DFT results

Formula; Functional; Remark; Effective work function [eV]
crystalline Nb3TiC4 on amorphous HfO2 with 4.5 O/nm² between them; r2SCAN; "a learned potential made the glass; this method failed its lab check"; 3.823
crystalline Pt3Cu on amorphous Al2O3 with 2 O/nm² between them; r2SCAN; "a learned potential made the glass; this method failed its lab check"; 6.141